Simulation summary

With DFT (r2SCAN), we obtain for the substitutional-interstitial Ru-B pair (Ru on the Cu site) in Cu (copper) in Fm-3m, #225 (108-site supercell, 4.09 Å apart, sharing 1 host neighbour, B beside 6 Cu) a change in the relaxation volume on pairing of 0.1 Å³, a largest displacement of a host atom of 0.20 Å, a Bader charge of Ru of -0.26 e, a shortest Ru-Cu distance of 2.51 Å, a displacement of Ru off the lattice site of 0.04 Å and a Bader charge of B of -0.24 e.